DFT results

[r2SCAN+rVV10] M-phase (P21/c) Hf0.5Zr0.5O2 (-111) film with 5 layers of metal ions and vacuum on both sides, 44 Å² in-plane cell with alternate Hf and Zr layers, 4 O removed and 4 NH substituted at each of the two surfaces (remark: not checked against measurements; sensitive to the arrangement of H): mean d(M–O_4c) on the lower-E_vac face = 2.18 Å, average Bader charge QB of oxygen with 4 neighbouring cations at the face where the vacuum level is lower = -1.36 e
[r2SCAN+rVV10] vacuum-separated HfO2 (001) slab containing 6 cation planes and constructed from the non-centrosymmetric orthorhombic structure (space group Pca2_1), polar axis [001], (1×2) surface cell of 52 Å² with 3 × (F⁻ adsorbed on the P+ surface, F substituted for O on the P− surface) (remark: not checked against measurements; it may have no barrier to the lower form; only metastable): mean cation–O bond length for 4-coordinate O on the positively polarized surface = 2.20 Å, mean net Bader charge of O coordinated to 4 metal atoms at the positive polar face = -1.35 e
[r2SCAN+rVV10] vacuum-separated ZrO2 (111) slab containing 3 cation planes and constructed from the non-centrosymmetric orthorhombic structure (space group Pca2_1), polarization along c, 1 F⁻ adsorbed on the positive surface and 1 O replaced by F on the negative surface per 46 Å² cell (remark: not checked against measurements): mean cation–O bond length for 4-coordinate O on the positively polarized surface = 2.20 Å, mean net Bader charge of O coordinated to 4 metal atoms at the positive polar face = -1.35 e